Simulation summary

compound, space group, method, average electron effective mass [m0]
AcGeF₇, P2₁/m, r²SCAN, 0.62
C₁₈H₁₂O₆Si, P-1, r2SCAN+rVV10, 31.00
Li₄Pb₃O₈, R-3m, r²SCAN, 0.38
RbAtF2, R-3m, r²SCAN, 0.86
Ba₂CdPoO₆, Fm-3m, r²SCAN, 0.18
YAgW₂O₈, C2/m, r²SCAN, 2.60
La₃O₃Cl, R-3, r²SCAN, 2.80
Tl₃Ce₃PaS₈, R-3m, r2SCAN+rVV10, 12.00
Ca₃Th₂ZrN₆, C2/m, r²SCAN, 0.43
Na₂SrF₄, I4₁/amd, r²SCAN, 0.57
KMnScF₆, P-31c, r2SCAN+U, 0.79
AgCrZrSe₄, Imma, r²SCAN, 0.44
Mn₂VSbO₆, P2₁/c, r2SCAN+U, 11.00
Sr₂(BO₃)Br, P-3m1, r²SCAN, 0.50
MgThSe₃, Cmcm, r²SCAN, 1.20
Rb₃MnCl₅, I4/mcm, r2SCAN+U+rVV10, 25.00